DFT results

crystal	functional	remark	result
amorphous 83HfO2·9TiO2·8ZrO2	r2SCAN+rVV10	a learned potential made the glass; this method failed its lab check; its conductivities tend to be low	Allen–Feldman κ at 600 K 1.00 W/(m·K)
a-Si0.57Ca0.22Al0.21O1.198N0.318	r2SCAN+rVV10	a learned potential made the glass	constant-volume specific heat (harmonic approximation, 100 K) 0.255 J g⁻¹ K⁻¹; constant-volume specific heat (harmonic approximation, 150 K) 0.409 J g⁻¹ K⁻¹; constant-volume specific heat (harmonic approximation, 200 K) 0.538 J g⁻¹ K⁻¹; constant-volume specific heat (harmonic approximation, 250 K) 0.644 J g⁻¹ K⁻¹; constant-volume specific heat (harmonic approximation, 300 K) 0.731 J g⁻¹ K⁻¹; constant-volume specific heat (harmonic approximation, 400 K) 0.858 J g⁻¹ K⁻¹